Compound	Symmetry	Theory	r2SCAN superconducting transition temperature from isotropic Eliashberg theory [K]
YPtSi3	I4mm	isotropic Eliashberg theory in r2SCAN	5.4
γ-TiH	P42/mmc	isotropic Eliashberg theory in r2SCAN	0.0
Zr2Be2SiB	Pmmn, #59	isotropic Eliashberg theory in r2SCAN	0.0
ZrAs2	P4/nmm, #129	isotropic Eliashberg theory in r2SCAN	1.5
Sr2RuRh4B4	Fmmm	isotropic Eliashberg theory in r2SCAN	8.1
Sc2ZrS4	Cmmm, #65	isotropic Eliashberg theory in r2SCAN	2.7
ScZrMo2C4	P-3m1, #164	isotropic Eliashberg theory in r2SCAN	15.0
Lu3Th	Pm-3m, #221	isotropic Eliashberg theory in r2SCAN	1.5